Simulation summary

Formula & Space group & System & Method & Remark & Result \\
\hline
PtTe & P6$_3$/mmc & (10$\bar{1}$0) face, 3.7 Å thick film & PBEsol & - & density of electronic states g(E) within roughly 0.2 eV on either side of the Fermi level 0.348 states/eV per atom \\
SnZnCs$_2$Te$_4$ & I$\bar{4}$2m & (100) face, 18.0 Å thick film & PBEsol & - & γ$_{surf}$ 0.2 J/m2 \\
AlInSrTe$_4$ & - & (100) surface slab, thickness: approx. 12 Å, indexing: ordered cell, substitution: Se for outermost Te & r2SCAN & - & valence band maximum below the vacuum level 5.9 eV \\
In$_2$CuPd$_5$ & Pbam & neutral vacancy on the palladium sublattice (VPd) (site 3 of 3), 32 atoms per supercell & SG4 & - & density of electronic states g(E) within roughly 0.4 eV on either side of the Fermi level 0.412 states/eV per atom \\
Zn$_{10}$PdNi & Imm2 & - & PBEsol & - & enthalpy of formation -0.2 eV per atom \\
ordered Hf$_{0.75}$Ti$_{0.25}$S$_{0.5}$Se$_{1.5}$ & C2/m & two-dimensional crystal, 2 layers thick & r²SCAN+D3(BJ) & - & conduction band minimum below the vacuum level 5.4 eV \\
CuAu$_3$ & Pm$\bar{3}$m & (311) face, 3.6 Å thick film & WC & doubtful: it includes the strain energy of another functional's geometry & γ$_{surf}$ 1.6 J/m2 \\
Pd$_6$Ca$_2$As$_3$ & P31m & - & r2SCAN & - & lattice parameter along the a axis 7.350 angstrom; unit-cell parameter c 4.354 angstrom \\